DFT results

Within r²SCAN on HSE06 geometries, Mg on Al's site next to N on O's site in α-Al2O3 [R-3c] (charge +1, spin 1/2, about C1 symmetry, nucleus: O with 4 Al at 1.84 to 2.01 Å, 2.59 Å from the atom with the most spin) is found to have a ¹⁷O quadrupole coupling constant of 2.06 MHz and an integrated spin magnetization in the atom's Voronoi volume of 0.044 electrons.
Within HSE06, a pair made of a substitutional nitrogen impurity at the oxygen site and a substitutional nitrogen impurity at the oxygen site (NO–NO) in m-zirconium(IV) oxide (charge +3, spin 1/2, on the O site with 3 Zr at a mean 2.09 Å and the O site with 3 Zr at a mean 2.09 Å, about C1 symmetry, nucleus: O with 4 Zr at 2.15 to 2.27 Å, 2.99 Å from the atom with the most spin) (remark: the sign means little, as η is near 1) is found to have a ¹⁷O quadrupole coupling constant of -0.52 MHz and a ηQ of 0.97.
Within r²SCAN on HSE06 geometries, Hf on Y's site next to N on O's site in cubic Y2O3 [Ia-3] (charge +1, spin 1/2, on the Y site with 6 O at a mean 2.28 Å, about C1 symmetry, nucleus: O with 4 Y at 2.21 to 2.34 Å, 4.66 Å from the atom with the most spin) is found to have a ¹⁷O quadrupole coupling constant of -0.87 MHz and an integrated spin magnetization in the atom's Voronoi volume of 0.016 electrons.
Within PBEsol on HSE06 geometries, a pair made of a substitutional niobium impurity at the hafnium site and a substitutional barium impurity at the hafnium site (NbHf–BaHf) in monoclinic hafnium(IV) oxide (charge -2, spin 1/2, about C1 symmetry, nucleus: O with 1 Hf at 1.99 Å, 1 Nb at 1.99 Å and 1 Ba at 2.55 Å, 1.99 Å from the atom with the most spin) (remark: the sign means little, as η is near 1) is found to have a ¹⁷O quadrupole coupling constant of -1.70 MHz.
Within r²SCAN on HSE06 geometries, a substitutional chromium impurity at the hafnium site (CrHf) in ordered Hf0.5Zr0.5O2 [Pc] (polar orthorhombic phase, Hf and Zr in alternate (001) planes, charge -1, spin 3/2, about C1 symmetry, nucleus: O with 1 Cr at 2.10 Å, 2 Zr at 2.13 to 2.30 Å and 1 Hf at 2.24 Å, 2.1 Å from the atom with the most spin) (remark: the sign means little, as η is near 1) is found to have a ¹⁷O quadrupole coupling constant of 1.17 MHz.
Within r²SCAN on HSE06 geometries, a pair made of a substitutional titanium impurity at the gallium site and a substitutional fluorine impurity at the oxygen site (TiGa–FO) in β-gallium sesquioxide (charge +1, spin 1/2, on the O site with 3 Ga at a mean 1.91 Å and the Ga site with 6 O at a mean 2.00 Å, about C1 symmetry, nucleus: O with 2 Ga at 1.83 to 1.93 Å and 1 Ti at 1.99 Å, 1.99 Å from the atom with the most spin) is found to have a ¹⁷O quadrupole coupling constant of -3.75 MHz and an integrated spin magnetization in the atom's Voronoi volume of 0.020 electrons.
A pair made of a substitutional silicon impurity at the aluminum site and a substitutional oxygen impurity at the nitrogen site (SiAl–ON) in aluminium nitride (AlN) (charge -1, spin 1/2, about Cs symmetry, nucleus: O with 3 Al at 1.75 to 1.82 Å, part of the defect, 2.73 Å from the atom with the most spin) was studied in r²SCAN on HSE06 geometries, where its ¹⁷O quadrupole coupling constant equals 3.64 MHz and its integrated spin magnetization in the atom's Voronoi volume equals 0.018 electrons.
A pair made of a substitutional gallium impurity at the silicon site and a substitutional arsenic impurity at the silicon site (GaSi–AsSi) in α-quartz silicon(IV) oxide (charge -1, spin 1/2, about C1 symmetry, nucleus: O with 1 Si at 1.62 Å and 1 As at 1.84 Å, 1.84 Å from the atom with the most spin) was studied in r²SCAN on HSE06 geometries (remark: this charge is never the stable one), where its ¹⁷O quadrupole coupling constant equals -5.52 MHz and its integrated spin magnetization in the atom's Voronoi volume equals 0.236 electrons.
Within DD-PBE0 on HSE06 geometries, a substitutional cobalt impurity at the titanium site (CoTi) in anatase titanium(IV) oxide (charge +2, spin 3/2, about C1 symmetry, nucleus: O with 3 Ti at 1.91 to 2.00 Å, 4.21 Å from the atom with the most spin, mean of 2 alike) (remark: a lower, rearranged state exists; the sign means little, as η is near 1) is found to have a ¹⁷O quadrupole coupling constant of -1.08 MHz.